{"formula": "orthorhombic Pb2AgAu2Pd3", "sg": "Amm2, no. 38", "xc": "MS-B86bl", "remark": "doubtful: it includes the strain energy of another functional's geometry", "enthalpy of formation [eV per atom]": -0.08}
{"formula": "Mg2HfGa", "sg": "P4/mmm", "xc": "DFT-LDA", "remark": "doubtful: it includes the strain energy of another functional's geometry", "enthalpy of formation [eV per atom]": -0.18}
{"formula": "monoclinic Cu2Te2Se", "sg": "C2/m, no. 12", "xc": "BEEF-vdW", "enthalpy of formation [eV per atom]": 0.03}
{"formula": "orthorhombic AuC2N3", "sg": "Cmcm, no. 63", "xc": "LAK", "remark": "doubtful: it includes the strain energy of another functional's geometry", "enthalpy of formation [eV per atom]": 0.28}
{"formula": "rhombohedral HfIn2MgO6", "sg": "R-3, no. 148", "xc": "DFT-LDA", "remark": "doubtful: it includes the strain energy of another functional's geometry", "enthalpy of formation [eV per atom]": -2.61}
{"formula": "tetragonal Ga3AgBa", "sg": "I4mm, no. 107", "xc": "DFT (PBEsol)", "enthalpy of formation [eV per atom]": -0.41}
{"formula": "rhombohedral Cs3SbF6", "sg": "R3, no. 146", "xc": "HSE06 hybrid DFT", "enthalpy of formation [eV per atom]": -2.68}
{"formula": "monoclinic AuAgSr2O4", "sg": "C2/m, no. 12", "xc": "DFT-LDA", "enthalpy of formation [eV per atom]": -1.95}